Simulation summary

Ag2CrPd9 in #123, lithium dopant on a palladium site (site 1 of 4), 1/18 substitution by PBEsol+DMFT (remark: not the ground state) => largest lasting moment of a d shell in the paramagnet 4.144 μB, largest instantaneous moment of a d shell 4.259 μB
Al5Hf3HgNb6 in #65, small pair separation by MACE-MPA-0 (machine-learned potential) => interaction energy of the pair (negative for attraction) -0.231 eV
FeMn2Ni3Pd2 in #10 by optB86b-vdW (remark: not the ground state) => density of states within about 0.4 eV of the Fermi level 0.942 states/eV per atom, spin polarisation near the Fermi level -44.84 %, largest spin moment on one atom 3.563 μB
MoSe2Te2V in #6, ultrathin sheet, thickness 1 layer by rVV10 => cleavage energy 0.50 J/m2
AgAsLi2S2Se2 in #42 by DFT-HSE06 => volume 22.5 Å³/atom
(10-10) Mn3SiTi2 surface in #194, 8.2 Å thick film by DFT-PBEsol => mean distance to the nearest neighbour 2.399 Å, distance between the film's outermost nuclei 7.201 Å, shortest distance between two atoms 2.026 Å
Al7Cr in #225, neutral helium at an interstitial site, Al-rich environment, 32 atoms per supercell by PET-OMat-S (machine-learned potential) => defect formation energy 4.69 eV
ordered Mg0.5Zn0.5O in #26 by HSE06@PBE => computed widest gap near the Fermi level 3.893 eV, computed gap between filled and empty levels 3.893 eV; vs lab value: Mg0.5Zn0.5O (alloy): band gap 4.5 eV (film)
MgO4Ru in #13 by DFT-PBEsol => energy of formation -1.52 eV/atom
La2MgY in #12 by DFT-r2SCAN => volume 33.0 Å³/atom
BaGa2MgZn2 in #164 by DFT-r2SCAN => density of states within about 0.2 eV of the Fermi level 0.420 states/eV per atom
AsTiZr in #139 by DFT-PBEsol => density of states within about 0.4 eV of the Fermi level 0.602 states/eV per atom, shear modulus (Hill average) 77.18 GPa, Young's modulus (Hill average) 197.4 GPa, elastic constant C11 216.2 GPa, elastic constant C12 132.8 GPa, elastic constant C13 90.87 GPa
AlGa4Pd in #140 by DFT-r2SCAN => lattice constant a 6.390 Å, lattice constant c 9.911 Å
Cu6Ga2TaTi3 in #8 by PET-OMat-S (machine-learned potential) => transverse speed of sound in a polycrystal 2.262 km/s, elastic Debye temperature 312.0 K
NiCuAl in Cmcm, (010) surface, 5.9 Å film by DFT-r2SCAN => work function 4.64 eV
MoS2Se2V in #6, neutral antisite sulfur on the molybdenum sublattice (next to 4 S and 2 Se), pure-element reservoirs, 24-atom supercell by DFT (LDA) (remark: doubtful: it includes the strain energy of another functional's geometry) => defect formation energy 5.12 eV
BiPtS in #198 by MS-B86bl (remark: doubtful: it includes the strain energy of another functional's geometry) => energy of formation -0.20 eV/atom
(010) C4Si3Ti surface in #8, 6.3 Å thick film by DFT-HSE06 => computed smallest direct gap 2.095 eV
F6Na2Nb in #136, antimony dopant on a niobium site, 1/4 substitution by DFT-r2SCAN => lattice constant a 5.081 Å, lattice constant c 10.24 Å, mean distance from the doped site to its 6 nearest neighbours 2.200 Å, change in volume per atom 3.146 %
VIr3In2 in P4/mmm by DFT (LDA) (remark: doubtful: it includes the strain energy of another functional's geometry) => energy of formation -0.22 eV/atom
MoAs (molybdenum monoarsenide) in #187, (11-20) face, 5.0 Å thick film by DFT-r2SCAN => mean distance to the nearest neighbour 2.459 Å, distance between the film's outermost nuclei 3.977 Å, shortest distance between two atoms 2.303 Å
C4NbTa4Ti3 in #156, hafnium dopant on a niobium site, 1/4 substitution by DFT-r2SCAN => substitution energy -0.03 eV
RbScTe2 in R3m, S substituting for Te (site 2 of 2), 1 in 14 by DFT-PBEsol => substitution energy -0.77 eV
β-gallium selenide, sodium dopant on a selenium site, 1/16 substitution by r2SCAN+rVV10 (remark: doubtful: the moment doesn't fit the electron count, so bands are partly filled on this k-mesh) => net spin moment of the cell 0.778 μB, largest spin moment on one atom 0.076 μB